Simulation summary

Within DFT (LDA), the Au3Pt (11-20) surface [R-3m] (5.7 Å thick) is found to have a density of states N(E) averaged over approximately E_F ± 0.2 eV of 0.490 states/eV per atom.

Within DFT (r2SCAN), tellurium incorporated on the sulfur sublattice (Te_S) (site 4 of 5) in Zn6Hg2S5Se3 [P3m1] (substituted fraction x = 1/15) is found to have a cell length a of 3.966 angstrom, a c lattice constant of 26.52 angstrom, an average bond length at the dopant site (4 nearest neighbors) of 2.605 angstrom and a volume change per atom of 1.642 %.

Within MVS, a freestanding sheet of VTeI [P21/m] (thickness 1 layer) is found to have a magnetic moment per atom of 0.67 μ_B/atom.

Within WC, the (110) surface of LiZrPtGa [F-43m] (4.4 Å film) is found to have a workfunction of 3.18 eV.

Within DFT (PBEsol), a film with its surfaces parallel to the (10-10) planes of SnPtSc (around 8 angstroms thick, outermost platinum swapped out for copper) is found to have a ⟨d_NN⟩ of 2.668 angstrom, a geometric thickness (center to center of the outermost atoms) of 6.679 angstrom and a nearest-neighbor distance between a substituted site and the rest of the film of 2.534 angstrom.

Bismuth incorporated on the lead sublattice (Bi_Pb) in PbTe3 [P4/nmm] (substituted fraction x = 1/8) was studied in DFT (PBEsol), where its density of states N(E) averaged over approximately E_F ± 0.4 eV equals 0.453 states/eV per atom.

Within PBEsol+DMFT, delafossite CoPdO2 [R-3m] is found to have a largest screened d-shell local moment in the paramagnetic phase of 0.090 μB and a largest instantaneous d-shell magnetic moment of 1.031 μB.

Within hybrid DFT (HSE06), magnesium incorporated on the nickel sublattice (Mg_Ni) in Ni3Sn-type InNi3 (substituted fraction x = 1/18) is found to have a spin polarization near the Fermi level of -18.43 %, a total magnetization of the cell of 8.437 μB and a largest atomic spin magnetic moment of 0.779 μB.

Within DFT (PBEsol), ZnCoRhTa [I-4m2] is found to have a bulk elastic modulus of 235 GPa.

the Ni3Si4 (001) surface [C2/m] (13.5 Å thick) was studied in DFT (PBEsol), where its specific surface energy equals 1.78 J/m².

Within HISS, ZrSiP2 [Pm] is found to have a density of states N(E) averaged over approximately E_F ± 0.4 eV of 0.047 states/eV per atom, a Hill shear modulus of 98.17 GPa, a Young's modulus E in the Hill approximation of 235.4 GPa and a Poisson's ratio ν_H in the Hill approximation of 0.199.

Within HSE12s, the TaWAs3 (100) surface [C2/m] (16.6 Å thick) (remark: doubtful: it includes the strain energy of another functional's geometry) is found to have a specific surface energy of 0.75 J/m².

A neutral zirconium-on-aluminum antisite (Zr_Al) in Al4Ta2Zr [I4/mmm] (28 atoms per supercell) was studied in DFT (r2SCAN), where its average outward breathing displacement of the defect's nearest neighbours equals 0.069 angstrom and its largest displacement magnitude among host-lattice atoms equals 0.258 angstrom.

CuAg5 [P-3m1] was studied in EAM (force field), where its lowest ω_opt(Γ) (< 0 if imaginary) equals 37.22 1/cm.

Within DFT (PBEsol), the ScNaCs2H6 (110) surface [Fm-3m] (9.4 Å thick) is found to have a conduction band minimum below the vacuum level of 2.48 eV.

Within DFT (r2SCAN), the MgBa (101) surface [P4/mmm] (12.1 Å thick) is found to have a workfunction of 2.46 eV.

B3 beryllium sulfide was studied in WC, where its calculated max. energy gap near E_F equals 4.023 eV and its calculated ε(lowest unoccupied) − ε(highest occupied) equals 4.023 eV. In the lab, it shows a band gap of 5.5 eV.

Within DFT (PBEsol), iodine incorporated on the sulfur sublattice (I_S) (next to 4 Zn) in Zn4CdS2Se3 [Imm2] (substituted fraction x = 1/6) is found to have a calculated max. energy gap near E_F of 1.009 eV and a calculated ε(lowest unoccupied) − ε(highest occupied) of 0.000 eV.

The neutral indium vacancy (V_In) (9-fold site) in In5NiLa3 [P31m] (27-atom supercell, referenced to the pure elements) was studied in DFT (PBEsol), where its defect formation enthalpy ΔH_f equals 1.20 eV.

Within r2SCAN+SOC, the Pd5Ir (11-20) surface [P-6m2] (4.1 Å thick) is found to have a density of states N(E) averaged over approximately E_F ± 0.2 eV of 1.712 states/eV per atom.

The (10-10) surface of NiAs-type BaO [P63/mmc] (16.2 Å film) was studied in DFT (r2SCAN), where its calculated lowest direct bandgap equals 1.276 eV. As measured, bulk BaO (NaCl type, Fm-3m) has a smallest direct gap of 3.98 eV (single crystal, 2 K, direct gap at X point).

the AlMg2NaSe4 (100) surface [I-42m] (15.7 Å thick) was studied in SOGGA (remark: doubtful: it includes the strain energy of another functional's geometry), where its specific surface energy equals 0.61 J/m².

Within mTASK, silver incorporated on the copper sublattice (Ag_Cu) in CuPdBaSi [R3m] (with 25% silver) is found to have a density of states N(E) averaged over approximately E_F ± 0.4 eV of 0.339 states/eV per atom.

Within hybrid DFT (HSE06), Ru2FeB3 [R32] is found to have a polycrystalline longitudinal elastic wave velocity v_l of 8.341 km s⁻¹, a polycrystalline transverse sound velocity of 4.837 km s⁻¹ and a Debye temperature derived from elastic moduli of 761.0 K.

the Ga2ZnAuBa (100) surface [I-4m2] (6.9 Å thick) was studied in DFT (r2SCAN), where its density of states N(E) averaged over approximately E_F ± 0.2 eV equals 0.601 states/eV per atom.

Within r2SCAN+D3(BJ), a freestanding sheet of Ga3InSe3S (remark: doubtful) is found to have a VBM depth below vacuum of 6.15 eV.

Within PET-OMAD-S (machine-learned potential), Ru2V5 [C2/m] (remark: without LO-TO splitting) is found to have a maximum zone-center phonon frequency (no LO-TO splitting) of 336 1/cm.

the tricopper silicide (111) surface [Pm-3m] (6.2 Å thick) was studied in hybrid DFT (HSE06), where its density of states N(E) averaged over approximately E_F ± 0.2 eV equals 0.221 states/eV per atom.

Within r2SCAN+SOC, the neutral silicon vacancy (V_Si) (next to 3 Au) in CuAuY2Si2 [P-6m2] (24-atom supercell, referenced to the pure elements) is found to have a defect formation enthalpy ΔH_f of 2.07 eV.

Within DFT (PBEsol), a neutral Mg vacancy in MgPd4Sb [C2/m] (36-atom cell, from the pure elements) is found to have a defect formation enthalpy ΔH_f of 2.20 eV.

Within r2SCAN+rVV10, the neutral tin vacancy (V_Sn) in SnCd3Te4 [I-42m] (32 atoms per supercell) (remark: doubtful) is found to have a total magnetization of the cell of 0.500 μB and a largest atomic spin magnetic moment of 0.066 μB.

Within DFT (PBEsol), manganese incorporated on the molybdenum sublattice (Mn_Mo) in Mo3S4 [R-3] (substituted fraction x = 1/12) is found to have a substitution energy of 0.16 eV.